Simulation summary

Hf5Re24 in I-43m by DFT (r2SCAN) → energy of formation -0.29 eV/atom
C7H5IO in P2_12_12_1 by r2SCAN+rVV10 → energy of formation -0.05 eV/atom